Compound  Space group  Case  Theory  Result
Y2Sc2CAs2  I4/mmm  -  rVV10  density of states within about 0.2 eV of the Fermi level 0.902 states/eV per atom
PdIn2  I4/mcm  +1.6% biaxial strain in the (100) plane  DFT-r2SCAN  density of states within about 0.2 eV of the Fermi level 0.366 states/eV per atom; mean in-plane stress, positive in tension 1.183 GPa
PrAuSn  P6_3mc  -  DFT-HSE06  density of states within about 0.2 eV of the Fermi level 0.103 states/eV per atom; spin polarisation near the Fermi level 70.26 %; largest spin moment on one atom 2.013 μB
BAlNAs  R3m  -  DFT-r2SCAN  density of states within about 0.2 eV of the Fermi level 0.157 states/eV per atom
HfMoS3Te  P3m1  -  DFT (LDA)  density of states within about 0.2 eV of the Fermi level 0.328 states/eV per atom
LiCu2Si  Fm-3m  at 20 GPa  DFT-r2SCAN  density of states within about 0.2 eV of the Fermi level 0.192 states/eV per atom; mean Fermi velocity 11.64 10⁵ m/s
Ag2Si  R-3m  -  DFT-PBEsol  density of states within about 0.2 eV of the Fermi level 0.237 states/eV per atom; shear modulus (Hill average) 32.26 GPa; Young's modulus (Hill average) 88.07 GPa; elastic constant C11 162.0 GPa; elastic constant C12 95.28 GPa; elastic constant C13 72.00 GPa
HfZrS3Te  P3m1  (0001)-plane biaxial strain: +1.5%  rVV10  density of states within about 0.2 eV of the Fermi level 0.235 states/eV per atom; energy relative to the unstrained cell 3.959 meV/atom; mean in-plane stress, positive in tension 1.768 GPa
Cd2WMoN4  P-6m2  -  r2SCAN-L  density of states within about 0.2 eV of the Fermi level 0.112 states/eV per atom
Ti2MoAu  Fm-3m  -  BEEF-vdW  density of states within about 0.2 eV of the Fermi level 1.015 states/eV per atom; mean Fermi velocity 3.011 10⁵ m/s
Y4Zr  I4/m  -  DFT (LDA)  density of states within about 0.2 eV of the Fermi level 1.437 states/eV per atom
Pt8NiPd  P4/m  (001)-plane biaxial strain: +1.6%  DFT-HSE06  density of states within about 0.2 eV of the Fermi level 0.520 states/eV per atom; spin polarisation near the Fermi level -33.82 %; largest spin moment on one atom 1.504 μB